Relaxed structures from a DFT study of an O vacancy near the interface of amorphous Al2O3 on ZnO(11-20)

They can include metastable forms and reference structures, such as a clean host or a free molecule. Learned potentials proposed many of the starting structures, and made any amorphous part.

A periodic cell (Al50O138Zn64, charge +1, net moment 1 μB), relaxed in r2SCAN:
252
Lattice="11.2082 0 0 0 10.4233 0 0 0 24.4161" pbc="T T T"
O 9.552 2.018 0.45
Zn 7.509 2.61 0.377
O 3.94 7.153 0.516
Zn 9.532 0.007 0.573
Zn 3.827 5.167 0.605
O 7.58 10.103 0.58
Zn 1.942 7.841 0.696
O 1.97 9.758 0.749
O 3.872 2.032 0.838
O 1.885 4.639 0.769
O 9.486 7.273 0.768
Zn 7.67 8.026 0.835
Zn 3.711 0.021 0.928
Zn 2.014 2.643 0.911
Zn 9.272 5.278 0.906
O 6.769 2.145 2.175
Zn 6.722 0.155 2.316
Zn 10.362 2.591 2.269
O 4.771 4.64 2.253
O 10.371 4.585 2.296
O 6.71 7.216 2.313
Zn 4.817 7.829 2.257
O 4.891 9.81 2.317
O 10.351 9.849 2.256
Zn 1.045 10.387 2.319
O 1.015 1.962 2.377
Zn 4.894 2.669 2.426
Zn 6.561 5.301 2.432
O 1.109 7.223 2.393
Zn 10.474 7.882 2.394
Zn 1.025 5.278 2.455
O 3.899 1.968 3.934
O 9.495 1.981 3.897
Zn 7.643 2.622 3.903
O 7.625 4.605 3.865
O 3.92 7.194 3.879
O 2.026 9.812 3.945
O 7.622 9.821 3.876
Zn 9.499 0.001 3.955
Zn 2.014 2.567 3.995
O 2.01 4.55 3.963
Zn 3.852 5.221 3.955
Zn 9.499 5.223 4
O 9.503 7.195 3.95
Zn 2.053 7.842 4.009
Zn 7.641 7.849 3.981
Zn 3.903 10.404 3.963
O 6.714 1.957 5.497
O 4.835 4.563 5.521
Zn 4.843 7.782 5.55
O 4.851 9.757 5.539
O 10.432 9.763 5.548
O 1.093 1.94 5.592
Zn 4.843 2.581 5.57
Zn 10.437 2.563 5.553
O 10.439 4.545 5.562
Zn 1.1 5.176 5.62
Zn 6.706 5.185 5.56
O 1.115 7.154 5.594
O 6.715 7.159 5.56
Zn 10.453 7.784 5.595
Zn 1.095 10.386 5.59
Zn 6.714 10.396 5.553
Zn 7.661 2.535 7.143
O 7.657 4.515 7.126
O 7.657 9.729 7.136
O 3.919 1.923 7.162
O 9.526 1.905 7.165
Zn 2.05 2.549 7.208
O 2.048 4.527 7.206
Zn 9.528 5.137 7.227
Zn 3.913 5.157 7.182
O 3.924 7.133 7.162
O 9.524 7.117 7.193
Zn 2.051 7.756 7.234
Zn 7.656 7.754 7.206
O 2.042 9.734 7.181
Zn 9.525 10.348 7.22
Zn 3.909 10.365 7.165
O 4.866 9.718 8.75
O 1.14 1.904 8.829
O 6.749 1.882 8.762
Zn 4.892 2.535 8.764
Zn 10.468 2.495 8.792
O 4.856 4.515 8.789
O 10.465 4.476 8.825
Zn 6.728 5.131 8.753
O 6.738 7.108 8.838
Zn 4.866 7.745 8.789
Zn 10.474 7.724 8.81
O 10.456 9.701 8.834
Zn 1.107 10.345 8.811
Zn 6.742 10.322 8.786
Zn 1.121 5.118 8.852
O 1.137 7.1 8.859
O 7.685 4.462 10.314
Zn 3.901 10.354 10.34
O 9.569 1.797 10.41
O 3.983 1.918 10.383
Zn 2.116 2.538 10.414
Zn 7.716 2.483 10.355
Zn 3.928 5.114 10.419
O 9.568 7.045 10.418
O 3.961 7.094 10.413
O 2.05 9.685 10.387
O 7.698 9.652 10.355
O 2.049 4.522 10.476
Zn 9.56 5.053 10.491
Zn 2.092 7.718 10.461
Zn 7.699 7.687 10.455
Zn 9.574 10.223 10.541
O 4.921 9.718 11.897
O 6.802 1.813 12.034
Zn 10.586 2.356 11.972
Zn 4.901 2.478 12.045
Zn 6.833 5.068 11.992
Zn 4.881 7.725 12.043
O 1.264 1.776 12.06
O 10.54 4.33 12.091
O 4.93 4.497 12.066
Zn 10.471 7.594 12.079
Zn 1.2 10.205 12.119
Zn 6.815 10.2 12.056
Zn 1.165 5.095 12.215
O 1.228 7.142 12.25
O 6.738 7.052 12.228
O 10.531 9.583 12.204
O 8.027 4.116 13.141
O 9.232 6.496 13.206
O 8.088 9.251 13.178
O 2.656 9.407 13.219
O 3.702 1.598 13.345
O 2.501 4.155 13.335
O 9.326 1.53 13.426
Al 7.767 2.432 13.421
O 3.771 6.77 13.401
Al 4.152 10.315 13.475
Al 2.137 2.409 13.555
Al 4.029 5.009 13.566
Al 7.859 7.55 13.569
Al 2.304 7.747 13.6
Al 9.677 4.815 13.663
Al 9.612 9.933 13.9
O 0.638 2.846 14.39
O 0.218 5.516 14.394
O 5.539 9.981 14.425
O 11.112 0.255 14.633
O 6.8 2 14.824
O 9.964 8.333 14.835
Al 10.425 1.951 14.856
O 4.897 4.2 14.859
O 9.551 3.699 15.101
O 1.381 8.11 15.121
Al 11.16 7.056 15.178
O 7.52 7.349 15.33
Al 6.79 0.258 15.356
Al 1.27 4.313 15.391
O 8.551 10.361 15.516
O 2.72 5.566 15.712
Al 0.998 9.855 15.749
O 2.44 0.341 15.839
Al 6.158 3.234 15.942
O 2.473 3.04 15.995
O 6.845 4.882 16.247
Al 3.782 4.18 16.281
O 4.959 7.733 16.331
Al 8.976 7.842 16.265
Al 6.297 6.561 16.413
O 10.127 1.815 16.619
O 10.282 6.676 16.667
Al 9.929 3.565 16.83
Al 3.145 1.553 16.919
O 6.322 0.078 17.041
O 4.684 2.724 16.982
O 0.318 4.367 16.96
Al 3.401 6.771 16.973
Al 9.437 0.192 17.083
O 11.07 9.747 17.258
O 7.294 2.78 17.356
O 4.516 5.408 17.493
Al 4.998 9.16 17.607
O 8.686 8.809 17.696
O 1.684 6.825 17.756
O 3.977 0.141 17.937
Al 7.399 4.625 17.914
Al 0.132 5.942 18.018
O 7.173 6.586 18.009
Al 6.984 1.277 18.186
O 9.156 4.464 18.197
O 3.811 7.959 18.381
O 2.128 1.623 18.514
O 8.645 0.77 18.614
O 2.74 4.207 18.91
Al 7.566 8.086 18.868
Al 11.058 9.089 18.928
Al 4.484 4.494 19.027
Al 1.289 3.101 19.098
O 6.124 9.097 19.129
Al 2.813 0.148 19.224
O 6.25 4.201 19.245
O 10.631 7.365 19.186
Al 2.317 7.684 19.155
O 10.817 2.471 19.331
O 1.588 9.273 19.367
O 0.342 4.832 19.488
Al 9.932 4.018 19.794
O 6.262 1.48 19.894
Al 9.651 1.348 20.024
O 10.37 10.09 20.279
O 8.626 2.797 20.411
Al 5.705 10.252 20.415
Al 6.932 3.114 20.474
O 2.193 6.673 20.512
O 8.115 7.734 20.513
Al 2.325 4.834 20.667
Al 9.761 6.96 20.7
O 3.91 10.238 20.675
O 4.201 4.718 20.796
O 1.73 3.084 20.892
O 9.368 5.241 20.99
O 11.014 7.63 21.804
O 6.642 9.667 21.817
O 6.896 4.278 21.851
O 1.434 0.233 22.044
Al 10.9 10.225 22.001
O 10.214 1.478 22.061
Al 5.295 5.048 22.113
Al 1.553 7.063 22.145
Al 7.115 7.822 22.101
Al 1.817 2.002 22.201
O 5.501 6.811 22.17
Al 3.159 10.08 22.346
O 1.857 5.273 22.384
Al 8.487 5.012 22.616
O 2.866 8.239 22.629
O 3.452 1.562 22.657
O 8.597 6.862 22.797
Al 10.405 2.584 23.423
O 10.283 4.407 23.4
Al 4.591 7.898 23.421
O 10.199 9.424 23.432
O 4.654 4.158 23.523
Al 10.219 7.626 23.519
O 6.209 1.579 23.609
O 0.974 2.718 23.602
O 4.536 9.778 23.566
Al 6.373 10.164 23.581
Al 4.63 2.383 23.669
Al 0.845 4.906 23.736
O 6.434 8.256 23.797
O 0.635 6.79 23.934
O 7.855 4.507 24.308

A periodic cell (Al50O138Zn64, charge +2), relaxed in r2SCAN:
252
Lattice="11.2082 0 0 0 10.4233 0 0 0 24.4161" pbc="T T T"
Zn 7.511 2.609 0.375
O 9.562 2.022 0.472
O 3.943 7.159 0.524
Zn 9.537 0.007 0.568
Zn 3.833 5.173 0.596
O 7.585 10.099 0.584
Zn 1.937 7.846 0.686
O 3.875 2.038 0.842
O 1.895 4.643 0.778
O 9.492 7.266 0.776
Zn 7.677 8.01 0.815
O 1.977 9.759 0.776
Zn 3.717 0.027 0.916
Zn 2.018 2.644 0.909
Zn 9.312 5.264 0.875
O 6.775 2.153 2.185
Zn 4.818 7.847 2.248
Zn 6.729 0.16 2.309
Zn 10.371 2.598 2.277
O 4.774 4.647 2.255
O 10.375 4.593 2.306
O 6.716 7.23 2.316
O 4.894 9.825 2.32
O 10.352 9.859 2.263
Zn 1.046 10.396 2.331
O 1.024 1.973 2.386
Zn 4.898 2.674 2.422
O 1.113 7.232 2.4
Zn 10.479 7.89 2.39
Zn 1.031 5.289 2.453
Zn 6.543 5.328 2.466
O 3.907 1.984 3.936
O 9.502 1.996 3.906
Zn 7.651 2.633 3.908
O 7.631 4.619 3.862
O 3.928 7.207 3.875
O 7.625 9.839 3.878
Zn 9.504 0.015 3.961
Zn 2.02 2.579 4.006
O 2.012 4.563 3.965
Zn 3.849 5.236 3.957
Zn 9.505 5.24 4.003
O 9.507 7.21 3.951
Zn 2.058 7.856 4.011
Zn 7.649 7.87 3.982
O 2.031 9.826 3.956
Zn 3.905 10.419 3.964
O 6.722 1.974 5.499
O 4.843 4.576 5.511
O 4.856 9.772 5.535
O 10.437 9.777 5.548
O 1.103 1.955 5.602
Zn 4.849 2.594 5.579
Zn 10.447 2.576 5.568
O 10.442 4.558 5.559
Zn 1.103 5.188 5.629
Zn 6.711 5.2 5.568
O 1.122 7.166 5.593
O 6.722 7.173 5.554
Zn 4.849 7.798 5.552
Zn 10.461 7.798 5.601
Zn 1.1 10.4 5.605
Zn 6.717 10.412 5.56
O 7.666 4.524 7.117
O 7.664 9.74 7.13
O 3.928 1.932 7.161
O 9.537 1.916 7.172
Zn 7.672 2.544 7.156
Zn 2.058 2.555 7.235
O 2.056 4.534 7.201
Zn 9.536 5.147 7.237
Zn 3.919 5.166 7.184
O 3.93 7.141 7.153
O 9.53 7.127 7.187
Zn 2.057 7.765 7.243
Zn 7.663 7.766 7.212
O 2.048 9.743 7.184
Zn 3.914 10.374 7.173
Zn 9.531 10.357 7.233
O 4.875 9.72 8.743
O 6.761 1.886 8.763
Zn 4.9 2.535 8.778
Zn 10.482 2.497 8.816
O 4.867 4.516 8.774
O 10.474 4.478 8.819
Zn 6.737 5.135 8.758
O 6.744 7.111 8.83
Zn 4.871 7.748 8.793
Zn 10.48 7.728 8.819
O 10.463 9.705 8.832
Zn 6.75 10.326 8.797
Zn 1.115 10.352 8.828
O 1.155 1.91 8.85
Zn 1.13 5.116 8.863
O 1.143 7.1 8.854
O 7.697 4.457 10.303
O 7.712 9.652 10.349
Zn 3.904 10.348 10.344
O 9.594 1.799 10.429
O 3.99 1.91 10.381
Zn 7.735 2.477 10.368
Zn 3.932 5.108 10.412
O 9.573 7.042 10.412
O 3.962 7.088 10.402
O 2.055 9.682 10.391
Zn 2.119 2.522 10.476
O 2.058 4.511 10.471
Zn 9.57 5.049 10.501
Zn 2.091 7.716 10.473
Zn 7.705 7.687 10.463
Zn 9.588 10.225 10.558
O 4.932 9.709 11.887
O 6.805 1.805 12.027
Zn 10.627 2.348 12.009
O 4.938 4.486 12.045
Zn 6.841 5.062 11.986
Zn 4.881 7.719 12.042
O 1.303 1.771 12.126
Zn 4.901 2.463 12.054
O 10.545 4.329 12.088
Zn 10.474 7.586 12.086
Zn 1.215 10.214 12.142
Zn 6.823 10.193 12.061
Zn 1.174 5.074 12.22
O 6.739 7.045 12.215
O 1.231 7.128 12.244
O 10.544 9.575 12.207
O 8.031 4.107 13.129
O 9.228 6.491 13.199
O 8.099 9.237 13.165
O 2.673 9.389 13.21
O 2.505 4.152 13.342
O 9.319 1.524 13.425
O 3.733 1.587 13.367
Al 7.764 2.425 13.419
O 3.773 6.758 13.393
Al 4.04 4.999 13.54
Al 4.166 10.301 13.473
Al 7.855 7.542 13.568
Al 2.306 7.735 13.596
Al 2.178 2.402 13.699
Al 9.675 4.81 13.664
Al 9.609 9.925 13.904
O 0.593 2.867 14.375
O 0.208 5.523 14.391
O 5.56 9.957 14.411
O 11.104 0.254 14.636
O 6.791 1.997 14.82
O 4.911 4.215 14.844
O 9.956 8.326 14.847
Al 10.405 1.948 14.859
O 9.531 3.708 15.113
O 1.38 8.107 15.115
Al 11.159 7.058 15.183
O 7.511 7.337 15.326
Al 6.79 0.254 15.353
Al 1.257 4.324 15.367
O 8.548 10.363 15.51
O 2.699 5.553 15.731
Al 0.993 9.849 15.742
O 2.435 0.345 15.793
O 2.511 2.998 15.828
Al 6.16 3.235 15.938
Al 3.779 4.178 16.246
O 6.852 4.876 16.246
O 4.949 7.728 16.326
Al 8.967 7.814 16.271
Al 6.284 6.548 16.41
O 10.122 1.812 16.622
O 10.284 6.657 16.671
Al 9.937 3.563 16.831
Al 3.156 1.536 16.883
O 6.316 0.073 17.037
O 4.661 2.731 16.973
O 0.345 4.339 16.967
Al 3.399 6.765 16.977
Al 9.437 0.182 17.075
O 11.076 9.746 17.258
O 7.278 2.774 17.36
O 4.526 5.403 17.472
Al 4.998 9.149 17.601
O 8.69 8.802 17.693
O 1.684 6.834 17.759
O 3.962 0.126 17.907
Al 7.403 4.62 17.911
Al 0.141 5.938 18.019
O 7.177 6.585 18.002
Al 6.984 1.266 18.182
O 9.161 4.456 18.2
O 3.82 7.949 18.39
O 2.129 1.633 18.469
O 8.643 0.761 18.608
O 2.737 4.211 18.886
Al 7.566 8.083 18.866
Al 11.059 9.092 18.928
Al 4.483 4.488 19.008
Al 1.286 3.103 19.077
O 6.126 9.097 19.128
Al 2.809 0.159 19.203
O 6.251 4.205 19.244
O 10.635 7.366 19.186
Al 2.32 7.692 19.155
O 10.82 2.468 19.334
O 1.589 9.283 19.367
O 0.343 4.832 19.494
Al 9.934 4.013 19.799
O 6.261 1.477 19.892
Al 9.646 1.344 20.007
O 10.37 10.094 20.287
O 8.627 2.791 20.414
Al 5.704 10.251 20.411
Al 6.931 3.111 20.465
O 2.19 6.677 20.51
O 8.115 7.724 20.516
Al 2.318 4.835 20.649
Al 9.764 6.952 20.69
O 3.906 10.249 20.663
O 4.194 4.716 20.781
O 1.739 3.078 20.875
O 9.369 5.234 21.003
O 11.007 7.61 21.811
O 6.637 9.665 21.819
O 6.888 4.273 21.853
Al 10.898 10.238 22.008
O 1.434 0.239 22.053
O 10.214 1.485 22.087
Al 5.284 5.048 22.098
Al 1.552 7.06 22.138
Al 7.11 7.82 22.097
Al 1.819 2.009 22.194
O 5.495 6.81 22.174
Al 3.158 10.085 22.333
O 1.86 5.271 22.379
Al 8.467 5.014 22.614
O 2.861 8.241 22.635
O 3.454 1.566 22.658
O 8.58 6.858 22.816
Al 10.413 2.591 23.439
O 10.289 4.416 23.433
Al 4.585 7.899 23.418
O 10.207 9.418 23.438
O 4.654 4.163 23.522
Al 10.22 7.619 23.516
O 6.209 1.578 23.628
O 0.984 2.732 23.604
O 4.532 9.781 23.566
Al 6.372 10.162 23.581
Al 4.63 2.388 23.666
Al 0.859 4.905 23.737
O 6.425 8.259 23.802
O 0.64 6.787 23.944
O 7.856 4.503 24.322

A periodic cell (Al50O138Zn64, charge +2), relaxed in HSE06:
252
Lattice="11.2082 0 0 0 10.4233 0 0 0 24.4161" pbc="T T T"
Zn 7.532 2.586 0.349
O 9.59 2.014 0.456
O 3.959 7.155 0.503
Zn 9.55 10.42 0.543
Zn 3.86 5.165 0.576
O 7.594 10.081 0.558
O 9.507 7.253 0.738
Zn 1.952 7.846 0.675
O 3.892 2.036 0.815
O 1.917 4.641 0.763
Zn 9.373 5.239 0.805
Zn 7.684 7.984 0.781
O 1.999 9.755 0.778
Zn 3.739 0.023 0.887
Zn 2.032 2.636 0.888
O 6.789 2.147 2.169
Zn 4.828 7.849 2.236
O 10.363 9.851 2.245
Zn 6.74 0.15 2.287
Zn 10.391 2.595 2.27
O 4.783 4.644 2.25
O 10.38 4.591 2.293
O 6.728 7.231 2.301
O 4.9 9.827 2.308
Zn 1.058 10.393 2.323
O 1.045 1.974 2.374
Zn 4.91 2.667 2.4
Zn 1.042 5.28 2.436
O 1.119 7.226 2.386
Zn 10.481 7.879 2.365
Zn 6.536 5.339 2.502
Zn 9.514 0.011 3.945
O 3.923 1.987 3.925
O 9.514 1.995 3.897
Zn 7.66 2.627 3.899
O 7.633 4.616 3.873
O 3.938 7.207 3.866
O 9.515 7.211 3.938
O 7.631 9.843 3.87
Zn 2.031 2.578 4
O 2.014 4.565 3.96
Zn 3.851 5.233 3.955
Zn 9.511 5.237 3.987
Zn 2.062 7.851 3.998
Zn 7.657 7.872 3.975
O 2.039 9.824 3.953
Zn 3.914 10.419 3.957
O 6.731 1.978 5.498
O 4.845 4.581 5.515
O 6.73 7.176 5.548
O 4.859 9.776 5.535
O 10.441 9.78 5.543
O 1.112 1.958 5.598
Zn 4.856 2.595 5.575
Zn 10.452 2.578 5.566
O 10.442 4.563 5.555
Zn 1.106 5.189 5.626
Zn 6.715 5.201 5.581
O 1.129 7.169 5.587
Zn 4.854 7.799 5.55
Zn 10.465 7.798 5.593
Zn 1.106 10.4 5.601
Zn 6.723 10.414 5.556
O 7.665 4.53 7.134
O 7.664 9.747 7.136
O 3.935 1.939 7.163
O 9.543 1.922 7.174
Zn 7.675 2.546 7.164
Zn 2.061 2.558 7.236
O 2.054 4.54 7.206
Zn 3.92 5.169 7.192
Zn 9.539 5.152 7.235
O 3.936 7.148 7.157
O 9.536 7.134 7.187
Zn 2.06 7.768 7.242
Zn 7.666 7.77 7.213
O 2.05 9.749 7.188
Zn 3.92 10.377 7.177
Zn 9.535 10.361 7.229
O 6.763 1.897 8.775
Zn 4.898 2.541 8.789
Zn 10.483 2.504 8.822
O 4.862 4.525 8.79
O 10.47 4.489 8.828
Zn 6.735 5.141 8.775
O 6.748 7.121 8.835
Zn 10.481 7.734 8.825
Zn 4.872 7.753 8.803
O 4.872 9.729 8.756
O 10.462 9.713 8.838
Zn 6.75 10.333 8.802
Zn 1.116 10.355 8.833
O 1.157 1.917 8.854
Zn 1.13 5.122 8.87
O 1.147 7.109 8.859
O 7.684 4.469 10.329
O 9.591 1.813 10.438
O 3.991 1.918 10.397
Zn 7.73 2.487 10.389
Zn 3.929 5.117 10.433
O 3.966 7.098 10.418
O 9.571 7.055 10.423
O 2.053 9.693 10.404
O 7.703 9.664 10.366
Zn 3.907 10.353 10.364
Zn 2.118 2.525 10.486
O 2.055 4.518 10.484
Zn 9.56 5.06 10.507
Zn 2.094 7.726 10.48
Zn 7.703 7.697 10.474
Zn 9.581 10.238 10.561
O 4.924 9.712 11.915
Zn 10.614 2.359 12.027
Zn 6.827 5.066 12.016
O 1.292 1.78 12.138
O 6.802 1.819 12.053
Zn 4.891 2.47 12.079
O 10.535 4.339 12.099
O 4.919 4.496 12.079
Zn 10.466 7.598 12.1
Zn 4.876 7.719 12.07
Zn 6.816 10.204 12.077
Zn 1.166 5.079 12.229
O 6.741 7.053 12.235
O 10.531 9.585 12.22
Zn 1.208 10.221 12.154
O 1.225 7.136 12.252
O 8.027 4.114 13.148
O 9.229 6.497 13.221
O 8.085 9.243 13.188
O 2.663 9.392 13.229
O 9.31 1.531 13.439
O 3.714 1.588 13.379
Al 7.76 2.437 13.445
O 2.483 4.157 13.373
O 3.756 6.761 13.411
Al 4.152 10.305 13.491
Al 4.016 5.004 13.573
Al 7.858 7.547 13.587
Al 2.291 7.739 13.606
Al 2.164 2.401 13.71
Al 9.672 4.813 13.673
Al 9.597 9.93 13.916
O 0.584 2.864 14.388
O 0.202 5.528 14.399
O 5.538 9.974 14.437
O 11.088 0.257 14.647
O 6.775 2.005 14.834
Al 10.394 1.95 14.869
O 4.896 4.208 14.863
O 9.942 8.331 14.863
O 9.528 3.706 15.116
O 1.36 8.111 15.118
Al 11.143 7.06 15.188
O 7.506 7.33 15.338
Al 6.781 0.262 15.362
Al 1.256 4.327 15.357
O 8.538 10.376 15.517
O 2.7 5.558 15.729
Al 0.976 9.85 15.748
O 2.41 0.352 15.81
O 2.505 2.999 15.836
Al 6.137 3.235 15.956
Al 3.763 4.183 16.26
O 6.838 4.871 16.252
O 4.953 7.724 16.337
Al 8.958 7.808 16.282
Al 6.28 6.543 16.422
O 10.117 1.817 16.628
O 10.276 6.654 16.674
Al 9.944 3.567 16.828
Al 3.136 1.542 16.893
O 6.312 0.071 17.044
O 4.64 2.755 17.015
O 0.344 4.346 16.957
Al 3.398 6.767 16.979
Al 9.436 0.184 17.07
O 11.064 9.747 17.261
O 7.263 2.767 17.362
O 4.518 5.41 17.477
Al 4.991 9.151 17.595
O 1.678 6.828 17.749
O 8.685 8.799 17.697
O 3.96 0.131 17.897
Al 7.4 4.61 17.907
Al 0.141 5.932 18.012
O 7.182 6.575 18.001
Al 6.988 1.259 18.181
O 9.155 4.444 18.193
O 3.796 7.966 18.373
O 2.127 1.626 18.482
O 8.646 0.756 18.604
O 2.729 4.203 18.876
Al 7.561 8.075 18.859
Al 11.046 9.089 18.927
Al 4.48 4.451 18.981
Al 1.286 3.099 19.084
Al 2.303 7.689 19.143
O 6.119 9.083 19.118
Al 2.807 0.143 19.19
O 6.248 4.192 19.232
O 10.632 7.364 19.183
O 10.822 2.466 19.331
O 1.578 9.278 19.358
O 0.333 4.827 19.481
Al 9.932 4.004 19.786
O 6.266 1.465 19.885
Al 9.649 1.342 19.995
O 10.37 10.098 20.286
O 8.628 2.781 20.404
Al 6.934 3.1 20.444
Al 5.703 10.241 20.395
O 2.19 6.669 20.493
O 8.113 7.71 20.502
Al 2.334 4.832 20.637
O 3.908 10.24 20.643
Al 9.761 6.936 20.683
O 4.199 4.7 20.753
O 1.742 3.084 20.873
O 9.369 5.217 20.997
O 6.881 4.267 21.821
O 11.011 7.577 21.796
O 6.636 9.651 21.797
O 1.447 0.235 22.034
Al 10.909 10.256 21.998
O 10.235 1.497 22.085
Al 5.281 5.037 22.069
Al 1.563 7.055 22.122
Al 7.107 7.81 22.074
Al 1.836 2 22.177
O 5.497 6.796 22.158
Al 3.169 10.076 22.31
O 1.897 5.275 22.369
O 3.47 1.554 22.633
Al 8.441 5.012 22.578
O 2.875 8.238 22.609
O 8.579 6.85 22.79
Al 10.448 2.598 23.436
O 10.353 4.419 23.446
Al 4.591 7.892 23.395
O 10.226 9.411 23.41
O 4.669 4.149 23.497
Al 10.236 7.611 23.487
O 4.542 9.772 23.543
O 6.218 1.561 23.609
Al 4.644 2.375 23.641
O 1.016 2.706 23.592
Al 6.381 10.147 23.558
Al 0.898 4.919 23.725
O 6.43 8.249 23.774
O 0.668 6.796 23.921
O 7.902 4.466 24.265
